First-principles data

Crystal; Symmetry; Case; Method; Remark; Result
Si(CH2NH2)(OH)2-OSiH3(aq); -; dash indicates the target bond, before onset of attack; ωB97M-V/SMD//B3LYP-D4; -; "Wiberg bond order (WBO) of the silicon–oxygen bond to the leaving group 0.72; central Si atomic charge (IAO) 1.85 e; leaving O atom charge (IAO) -1.02 e; HOMO eigenvalue -9.323 eV; lowest virtual orbital energy εL (possibly a diffuse state) 0.763 eV"
gas-phase protolysis Ru(acac)2(CO)2 + HI → Ru(acac)I(CO)2 + Hacac; -; Hacac: acetylacetone (enol), acac: acetylacetonate; PBE0-D3(BJ)//ωB97X-D3(BJ) (ωB97X-V for some structures); the same calculation in ωB97M-V missed its lab check on activation energies; enthalpy of activation at 298 K (singlet pathway, from separated reactants) 43.7 kJ mol⁻¹
clean alpha-Al2O3 (1-102); -; "etch step *OH + *OH → *O + H2O(g) (H2O forming from OH and a neighbouring OH; once the site has reacted with 2 HCl), A_cell = 1.22 nm²"; rev-vdW-DF2//r2SCAN+rVV10; "not checked against measurements; a better way to the gas may need less; the initial surface may have a lower form"; ΔE_overall (maximum of later-state minus earlier-state energy, incl. desorption) 3.70 eV
isolated Y adatom on Rh(100); -; -; r2SCAN+rVV10; the program warned about an electronic state; "nearest-neighbor Rh distance at the saddle point of the minimum-barrier hop 2.48 angstrom; zTS − z_top(clean) for the lowest-barrier hop 2.03 angstrom; atoms-in-molecules (AIM) charge at the saddle point of the minimum-barrier hop 1.48 e; absolute Hirshfeld spin moment of the adatom at the saddle point of the easiest hop 0.00 Bohr magnetons"
hydroxylated cubic bixbyite In2O3(111) (3.4 bridging OH/nm²); -; "F atom (in F5Mo; bonded to Mo, and to In of the surface) of reacted MoF6 (split into F5MoO (with O from the slab, on In) and F (on In)), θ = 0.56 nm⁻²"; r2SCAN ΔSCF on r2SCAN+rVV10 geometries; "its lab check passed, but had no case like this; other products may be lower"; BE(F 1s) relative to E_vac of the surface prior to adsorption (single-line experimental calibration) 689.26 eV
SiGe (F-43m) with V on 1.56% of the Ge sites (3.7×10²⁰ cm⁻³); -; ordered alloy, periodic array of neutral dopants, at the undoped r2SCAN lattice, no spin-orbit coupling; DFT (r2SCAN); the same calculation in HSE06 missed its lab check; theoretical change in Eg with doping (host-like valence edge to host-like conduction edge) 0.062 eV
the reaction Al(CH3)2Cl* → Al(CH3)Cl* + CH3* on Al/Rh-terminated RhAl(110) precovered with 7.9 CH3 per nm²; -; 1.01 nm² cell; optB88-vdW//rev-vdW-DF2; the same calculation in rev-vdW-DF2 missed its lab check on clean surfaces' barriers; "reaction barrier measured from the adsorbed reactant 2.80 eV; energy of the activated complex relative to the reactant in the gas phase 2.09 eV"
monoclinic zirconium oxide; #14; nearest-neighbor Ti_Zr–Sc_Zr pair, q = 0, S = 1/2, approximately C1 symmetry; hybrid DFT (HSE06); a lower, rearranged state exists; "total spin population on the O atoms 1.04 electrons; total spin population on the Sc atoms -0.01 electrons; total spin population on the Ti atoms 0.00 electrons; total spin population on the Zr atoms -0.03 electrons"
OH-terminated amorphous SiO2 (4.1 OH nm⁻²); -; "band of the skeletal bend at C bonded to three C and Ru (mixed with the antisymmetric Ru-C stretch of CH bonded to two C and Ru; one mode per cell) at the reacting site before the step O-H* + O-Ru(EtCp)* → (O)2Ru* + EtCpH (earlier: Ru(EtCp)(dmpd) binds at O-H and loses dmpd as Hdmpd; dmpd = 2,4-dimethylpentadienyl), 1.5 nm² per periodic cell"; r2SCAN+rVV10; "not checked against measurements; one small patch, and a learned potential made the glass"; IR band intensity per simulation cell (electric field along the surface normal) 0.0 km/mol
clean anatase TiO2(101) surface; -; ordered monolayer of the carboxylic acid C8H8O2 (R-COOH → RCOO* + H*, R = benzyl, H* on a surface anion), molecules packed at 2.58 per nm², 1 to a cell; rev-vdW-DF2; not checked against measurements; "average reaction energy per adsorbate (uncoated surface and gas as reference, negative = favourable) -1.74 eV; ΔE_rxn per unit area (vs uncoated surface + gas, negative if exothermic) -4.5 eV/nm²"
intermediate species in the vapor-phase ligand exchange of ScBr3 with BCl3 producing ScBr2Cl and BBrCl2; -; spin singlet, original and newly formed bonds coexisting; ωB97X-D3(BJ); -; "S − ΣS(free reactants) at 298 K, 1 bar -156.9 J/(mol K); r(Sc–Cl) for the extra bond linking the two reactants 2.66 angstrom; Mayer bond order of the extra scandium–chlorine bond connecting the two reactant fragments 0.39; Hirshfeld group charge Q of the atoms originating from the first reactant 0.01 e"
single Rh adatom on 1L-MoSe2; -; -; DFT (PBEsol); the same calculation in r2SCAN+rVV10 missed its lab check on barriers; ΔE_hop, easy direction 0.967 eV
hexagonal lanthanum(III) oxide; -; Ti_La, total magnetic moment 0 μB for q = +1 and 1 μB for q = 0; hybrid DFT (HSE06); "from an extrapolated curve; such values missed their lab check"; "reorganization energy in charge state 0, from the optimized geometry of charge state +1 1.43 eV; HR factor, q = 0, starting at the q = +1 geometry 37"
N2H4* dissociating into NH2NH* and H* on Mo (110) precovered with 1.1 methylbenzene per square nanometre; -; slab cell with a surface area of 1.75 nm²; r2SCAN+rVV10//rev-vdW-DF2; the same calculation in rev-vdW-DF2 missed its lab check on clean surfaces' barriers; "reaction barrier measured from the adsorbed reactant 0.50 eV; reverse activation energy relative to the separately adsorbed products 1.94 eV"
ruthenium oxide (RuO2); #136; rutile-type lattice, shear plane (010), shear direction [001], with relaxation of all other stresses; RPBE; -; "shear component of the Cauchy stress at an imposed shear strain of 1.4% 1.55 GPa; shear component of the Cauchy stress at an imposed shear strain of 3.5% 3.87 GPa; shear component of the Cauchy stress at an imposed shear strain of 7% 7.67 GPa; shear component of the Cauchy stress at an imposed shear strain of 10.5% 11.4 GPa; shear component of the Cauchy stress at an imposed shear strain of 14% 14.9 GPa; shear component of the Cauchy stress at an imposed shear strain of 17.5% 18.2 GPa"
unpassivated GaAs(110) surface; -; "etch step *AsH2 + *AsH → *As + AsH3(g) (AsH3 forming from AsH2 and a neighbouring AsH; once the site has reacted with 3 HF), A_cell = 1.35 nm²"; r2SCAN+rVV10; "its k-points omit Γ, so the gap may be too wide; the product's form varies between like surfaces; the reference surface relaxed to a lower form"; "slab HOMO energy vs. vacuum after reaction, with any gas-phase product removed -6.12 eV; E_LUMO − E_vac of the slab (after the step, any gaseous product desorbed) -4.38 eV"
diamond (carbon); -; Mg_C, neutral defect with 2 unpaired electrons, concentration 1 × 10²⁰ cm⁻³; r2SCAN + T-matrix and Boltzmann transport; "this method missed its lab check; leaves out scattering by the defect's spin or reorientation; rough, as its spin state depends on the k-points; rough, as a distortion around the defect is nearly unstable; sensitive to a small gap between the defect's levels"; "lattice thermal conductivity (T = 300 K, boundary mean free path Λb = 20 nm) 54.8 W m-1 K-1; lattice thermal conductivity (T = 300 K, boundary mean free path Λb = 100 nm) 122 W m-1 K-1; lattice thermal conductivity (T = 300 K, boundary mean free path Λb = 1000 nm) 189 W m-1 K-1"
Cl substituting for Al at the coincidence interface of NiAl(110) with N-terminated wurtzite AlN(000-1); -; solute coverage 1 atom per 0.93 nm², 8:11 coincidence cell, 12.4° rotation, AlN strained 3.7% and -2.7%; RPBE; "the same calculation in r2SCAN missed its lab check; an idealized interface, with no sites tried inside the AlN; the conductor would break within itself first"; Rice-Wang ΔW_sep per solute, solute retained on the cleaved NiAl surface (< 0 embrittling) -2.80 eV
Zr; P63/mmc; dissolved Pd; RPBE on r2SCAN geometries; the same calculation in r2SCAN missed its lab check; equilibrium interstitial diffusion activation energy Q, measured from its lowest-energy site 1.63 eV
dissociation of adsorbed CH3CH2I into adsorbed CH3CHI and H on C2H5-precovered Ru(0001) (4.9 C2H5 per nm²); -; slab cell with a surface area of 1.02 nm²; RPBE//rev-vdW-DF2; "the layer has a lower arrangement that the search missed; the barrier may be too high, as the path starts above the reactants' lowest state; the layer rearranges into a higher form than its reference, and a lower one may exist; the search may have missed a lower arrangement of the layer; a reactant or product has no intact minimum"; energy of the activated complex relative to the reactant in the gas phase 2.46 eV
Pb-doped 3C-SiC (F-43m) with 3.12% of the Si sites substituted (1.5×10²¹ cm⁻³); -; periodically repeated neutral dopants, lattice constants fixed at the undoped r2SCAN values, no SOC; HSE06 on r2SCAN geometries; not checked against measurements; "valence band edge shift due to doping (lowest split component) -0.652 eV; SW of the lowest VBM sublevel 10 %; energy shift upon doping of the second-lowest component of the split valence band maximum 0.055 eV; spectral weight of the second-lowest sublevel of the split valence band edge 86 %"
non-crystalline Ga-Zn oxide of metal composition Ga:Zn = 2:1; -; "O atom (bonded to 2 Ga and 1 Zn; 3.29 Å from the defect) at an O vacancy (charge 0; the missing O was bonded to 2 Ga and 1 Zn; nearest metals Zn at 1.5 Å, Ga at 1.6 Å, Ga at 1.8 Å, Ga at 3.1 Å and Ga at 3.3 Å)"; LAK on r2SCAN geometries; "such values missed their lab check; a learned potential made the glass"; C_Q(¹⁷O) -4.04 MHz
aqueous-phase Si-Si bond-breaking reaction of HF2⁻ with Si(OSiH3)(SiH3)2-SiH3 (a model compound for silicon underneath its native oxide layer); -; 3 additional explicit water molecules, 1 M etchant, associative pathway, not the lowest path found; PBE0-D3(BJ)/SMD//B3LYP-D4; this method missed its lab check; largest free energy barrier at 25 °C measured from the reactants or any preceding minimum 91.7 kJ mol⁻¹
gaseous SnCl4; -; name: tin tetrachloride; binary-encounter-Bethe (BEB) theory on G0W0 levels//ωB97X-D3(BJ); not checked against measurements; "15 eV total electron ionisation (EI) cross-section 1.80 Å²; 20 eV total electron ionisation (EI) cross-section 6.02 Å²; 30 eV total electron ionisation (EI) cross-section 11.5 Å²; 50 eV total electron ionisation (EI) cross-section 15.7 Å²; 70 eV total electron ionisation (EI) cross-section 16.3 Å²; 100 eV total electron ionisation (EI) cross-section 15.6 Å²"